Computed values

Q: What does DD-r2SCAN give for interstitial H in zinc-blende ZnS [F-43m] (net spin 1 μB at charge 0 and 0 μB at charge -1) (remark: one charge is never the lowest (negative U))?
A: The mass-weighted displacement ΔQ between the charge states (0/-1) is 5.98 amu^½ Å and the largest displacement of an atom between the charge states (0/-1) is 0.46 Å.